Simulation summary

ordered Sn<sub>0.25</sub>Ge<sub>0.625</sub>Si<sub>0.125</sub> (R3m), neutral Si<sub>Ge</sub> (site 2 of 5), 32-atom host supercell, chemical potentials taken from the elemental phases / PET-OMat-S (machine-learned potential) / defect formation energy: 0.13 eV
V<sub>2</sub>CrFe(1 1 0) slab (P4/mmm), 4.0 Å thin film / GGA-PBEsol (remark: doubtful) / surface energy: 3.11 J/m2